First-principles data

(001)-oriented MoCsO$_{2}$F$_{3}$ surface (space group Imma) by r2SCAN+rVV10 → surface energy γ 0.23 J/m²
Hf$_{2}$SiAs$_{3}$ (space group P-4m2) by r2SCAN+rVV10 → heat of formation -0.83 eV atom⁻¹
TiV$_{2}$C (titanium vanadium carbide) (space group Cmcm), (023) facet by r2SCAN → surface energy γ 2.76 J/m²
RaCa$_{2}$O$_{3}$ (radium calcium oxide) (space group P-3m1) by HSE06 → calculated direct band gap 3.86 eV
YSi2 (space group P6/mmm), (11-22) surface by r2SCAN → vacuum work function 3.85 eV [observed: YSi2 (phase not stated): work function 3 eV]
Sc8Ti9InB36 (space group R-3m), (01-12) surface by r2SCAN → surface energy γ 2.64 J/m²
(010)-oriented intermetallic TaAl surface (space group Cmmm) by RPA, on RPBE's structures → RPA adsorption energy of CO -1.56 eV
Mn7Sb10O18Cl8 (space group P-1) by r2SCAN+U+rVV10 → area-normalized exfoliation energy 18.8 meV/Å^2
Y3Cu4InW8O32 (space group C2), no spin by HSE06 → crystal density 7.38 g/cc
MgHg$_{2}$Se$_{3}$ (magnesium mercury selenide) (space group Imm2) by r2SCAN+rVV10 → crystal density 6.56 g/cc, E$_{hull}$ (compound itself excluded from the hull) 34 meV/atom, crystal binding energy relative to isolated atoms 2.51 eV atom⁻¹
ZnCd$_{8}$Mg$_{7}$Te$_{8}$Se$_{8}$ (space group P1) by HSEsol → bandgap calculated with spin–orbit coupling (SOC) 1.36 eV, crystal density 4.87 g/cc, E$_{hull}$ (compound itself excluded from the hull) 75 meV/atom
Y$_{2}$FeCrO$_{6}$ (yttrium iron chromium oxide) (space group P2$_{1}$/c) by r2SCAN → bulk modulus K 200 GPa